Computed values

With HSE06-D3(BJ)//r2SCAN+rVV10 with a ωB97M-V cluster correction, we obtain for the reaction O-H* + Si(OEt)4 + H2O → O-Si(OEt)3* + EtOH + H2O (first ligand exchange) on (101) surface of α-cristobalite SiO₂ with 4.9 Q³ silanols per nm² (1.63 nm² supercell) (remark: r2SCAN+rVV10 missed its lab check on barriers; a higher saddle may lie on the way) a ΔE‡ relative to the adsorbed reactants of 1.41 eV, a transition-state energy relative to the separated reactants of -0.65 eV and a transition-state energy relative to the adsorbed products of 1.35 eV.